DFT results

r2SCAN+D3(BJ)-ATM predicts that K2HgTe2 (C2/m) (remark: doubtful: it relaxed to a cell whose proportions differ from the given one's by over 8%) has an average electron effective mass of 0.30 mₑ.
r²SCAN predicts that Cu substituting for B in w-BN (P63mc) (1 in 24) has a M_tot per cell of 2 Bohr magnetons and a maximum site-projected spin moment of 0.701 Bohr magnetons.
HSE06 predicts that ordered In0.3Ga0.1Al0.6As0.6Sb0.4 (C2, No. 5) has a ρ_calc of 4.654 g/cc, a ⟨dNN⟩ of 2.560 angstrom, a lattice constant a of 5.999 angstrom, a unit cell dimension b of 29.99 angstrom, a lattice constant c of 5.999 angstrom and a conventional unit cell angle β of 90.00 degrees.
SCAN+rVV10 predicts that a neutral Mo monovacancy (VMo) (site 3 of 4) in Ti3Mo4RuN8 (Cm, No. 8) (calculated in a cell of 32 atoms) has a density of electronic states g(E) within roughly 0.4 eV on either side of the Fermi level of 0.330 states/eV per atom.
HSE06 predicts that a neutral Ni-on-Mn antisite in Ac2MnNiO6 (C2/m) (40-atom cell) has a calculated largest energy gap near the Fermi level of 1.156 eV, a calculated occupied-unoccupied gap of 1.156 eV, a M_tot per cell of 17 Bohr magnetons and a maximum site-projected spin moment of 3.106 Bohr magnetons.
r²SCAN gives La2Pd3CuAl4 (P-4m2, No. 115) a lattice constant a of 4.402 angstrom and a lattice constant c of 10.08 angstrom.
HSE06 gives HgZn2S2Te (Imm2, No. 44) a calculated electronic band gap of 0.98 eV.
GGA-PBEsol predicts that a Sb dopant on a Zr site (SbZr) (6-fold site) in Zr3AlC2 MAX phase (P6_3/mmc, No. 194) (1/18 substitution) has an energy of substitution of 6.72 eV.
MS0 gives the (010) facet of MgSe2 (C2/m, No. 12) (8.9 Å thin film) a calculated electronic band gap of 0.97 eV.
r2SCAN+SOC predicts that the (001) facet of BaZnSn2 (Cmcm, No. 63) (7.1 Å thin film) has a work function φ of 3.86 eV.
HSE06 predicts that a (110) film of TiTa2Ru4Al (~9 Å thick, outermost Al replaced by Ag) has a density of electronic states g(E) within roughly 0.2 eV on either side of the Fermi level of 0.477 states/eV per atom.
r²SCAN gives the (001) surface of CaCu2In (Pmma) (7.2 Å film) a specific surface energy of 0.69 J m⁻².